First-principles data

Calculations on SiO2 (silica) (space group I4/mmm) (under an applied pressure of 9 GPa) with r2SCAN yield a mean electron mass of 0.63 electron masses. Measurements on SiO2 (amorphous) find an electron mass of 0.5 m_e (film, tunnelling effective mass, thermally grown thin oxide, Fowler-Nordheim tunnelling). Calculations on B2Al2N3P (space group Pm) with MS2 (remark: doubtful) yield a mean electron mass of 0.46 electron masses. Calculations on LaAgO2 (space group R-3m) (with the lattice vectors of LuAgO2) with r2SCAN (remark: doubtful) yield a mean electron mass of 0.54 electron masses. With PBE+D3, we obtain for LuGaAl2O6 (space group R3) (+1.2% (10-10) biaxial strain) a mean electron mass of 0.35 electron masses. Calculations on Li2TaNbO6 (space group C2) (+1.5% (001) biaxial strain) with PBE (remark: doubtful) yield a mean electron mass of 3.44 electron masses. Calculations on TaNbO5 (space group C2/m) with PBEsol (remark: doubtful) yield a mean electron mass of 0.40 electron masses. With PBE, we obtain for AlTaO4 (space group P-4m2) (at 12 GPa) (remark: doubtful) a mean electron mass of 0.84 electron masses. Calculations on ZrSi2N4 (space group Pm) (under uniaxial strain of -3.6% in the [010] direction) with PBE (remark: doubtful: the k-points may have missed a band edge, or a crossing of bands) yield a mean electron mass of 1.10 electron masses.